{"formula": "aluminum monosulfide", "sg": "R3m, No. 160", "xc": "HSE06", "calculated VBM–CBM gap [eV]": 2.4}
{"formula": "ScI3", "sg": "R-3", "case": "(01-15) surface", "xc": "r2SCAN+rVV10", "surface energy per unit area [J/m²]": 0.2}
{"formula": "Co2P3O10", "sg": "P-1, No. 2", "xc": "r2SCAN+U+rVV10", "remark": "not an altermagnet", "maximum spin polarization of the current over all directions [%]": 0.00, "maximal altermagnetic spin-splitting energy [eV]": 0.00, "mean altermagnetic band splitting [eV]": 0.000}
{"formula": "double perovskite Tb2NiMnO6", "case": "transition: Curie", "xc": "HSE06 fit to orders, Monte Carlo", "Curie point from an HSE06 fit to magnetic orderings [K]": 115}
{"formula": "Ag6NiF12", "sg": "R-3", "case": "(21-31) surface", "xc": "r2SCAN", "surface energy per unit area [J/m²]": 0.4}
{"formula": "KNi3(PO4)(P2O7)", "sg": "P21/c", "xc": "r2SCAN+U", "calculated min. direct gap [eV]": 4.15}
{"formula": "Rh2CuZn3", "sg": "Cmmm", "xc": "r2SCAN", "calculated VBM–CBM gap [eV]": 0.0}
{"formula": "Li2MnH4", "sg": "Cmmm", "case": "(201) surface", "xc": "r2SCAN", "surface energy per unit area [J/m²]": 0.4}
{"formula": "rock salt lithium bromide", "measured": "band gap 7.6 eV (rock salt, mostly low-temperature values), band gap 7.95 eV (NaCl structure)", "xc": "HSE06", "calculated min. direct gap [eV]": 6.31, "calculated band-gap energy (incl. SOC) [eV]": 6.13}
{"formula": "CeMn2SnO6", "sg": "R3, No. 146", "xc": "r2SCAN+U", "E_f [eV per atom]": -2.4}
{"formula": "silicon nitride imide", "sg": "Cmc21, No. 36", "xc": "r2SCAN, of the electrons alone, at long wavelengths", "refr. index": 1.904, "optical birefringence": 0.048}
{"formula": "Mg2Co5B4", "sg": "Fmmm", "xc": "r2SCAN", "remark": "the magnetic order is undecided", "max. atomic moment [μ_B]": 0.56, "saturation magnetization [T]": 0.09, "unsigned degree of spin polarisation at EF [%]": 56, "energy advantage of parallel spin alignment over the best alternative arrangement [meV per magnetic atom]": 0.0}
{"formula": "HfMoSb4", "sg": "Cm, No. 8", "xc": "PBE0", "magnetic moment [μB per atom]": 0.0}
{"formula": "BeGeN2", "sg": "Pna21, No. 33", "xc": "derived from r2SCAN and from AFQMC on cohesion (with the RPA's size correction)", "E_coh/V (AFQMC) [eV/Å³]": 0.556}
{"formula": "AcNb4O6", "sg": "P4/mmm, No. 123", "xc": "PBEsol+DMFT at 600 K, paramagnetic", "DMFT mass enhancement": 1.17, "DMFT electronic specific heat coefficient per formula unit [mJ/(mol K²)]": 18.7, "DMFT local moment μ_loc (instantaneous) [μ_B]": 1.569, "DMFT local moment m_loc on long timescales [μ_B]": 0.20, "Eg (DMFT, paramagnetic) [eV]": 0.0}
{"formula": "HfZr2Rh3(001) slab", "sg": "Immm, No. 71", "xc": "r2SCAN", "surface energy per unit area [J/m²]": 1.6}